DFT results

- Rh2NiIn3 in P-3m1: DFT (PBEsol) (remark: without LO-TO splitting) ω_max(Γ) 191 cm^-1
- Ba2CuO3 in Immm, no. 71, Bi-for-Cu substitution, substitution level 1/5: DFT (PBEsol) (remark: doubtful: the average over energy may be far from the value at the Fermi level itself, and can even change the other way) density of states within about 0.4 eV of the Fermi energy 0.142 states/eV per atom
- La2Fe2CSi2 in C2/m: OFR2 density of states within about 0.4 eV of the Fermi energy 0.536 states/eV per atom
- Sr3LaPt8 in Cm, no. 8, neutral C interstitial defect, simulation box of 36 atoms: r2SCAN+D3(BJ)-ATM+SOC density of states within about 0.4 eV of the Fermi energy 0.489 states/eV per atom